1. Rb<sub>2</sub>KCrF<sub>6</sub> (I4/m): r²SCAN+U magnetization M 0.30 μB per atom
2. Mg2AlTaN4 (Pmn21), electrons: HSE06+SOC absolute Seebeck coefficient S(T = 600 K) at doping level N = 1e+18 cm⁻³ -604 uV/K, absolute Seebeck coefficient S(T = 600 K) at doping level N = 1e+19 cm⁻³ -407 uV/K, absolute Seebeck coefficient S(T = 600 K) at doping level N = 1e+20 cm⁻³ -225 uV/K, absolute Seebeck coefficient S(T = 600 K) at doping level N = 1e+21 cm⁻³ -94 uV/K